Simulation summary

[transition-state theory on r²SCAN+rVV10] amorphous SiO2 with 4.1 OH per 100 Å² of surface, reaction O-H* + Ru(dmpd)2 → O-Ru(dmpd)* + Hdmpd (Ru(dmpd)2 = bis(2,4-dimethylpentadienyl)ruthenium) at a full inhibitor layer of bis(dimethylamino)dimethylsilane (bound by SiMe2(NMe2)2 + H* → SiC4H12N* + C2H7N; 2.1 per nm²), less one molecule per cell,, 1.45 nm² supercell, gas pressure 10 Pa (remark: not checked against measurements; one patch of a glass that a learned potential made; the reference layer relaxed to a lower form; the slab has a lower form; with estimated vibrations): log10 of the rate constant of desorption of the gaseous product in s⁻¹ (250 °C) = 6.1, log10 of the reaction probability per collision (250 °C) = -10.4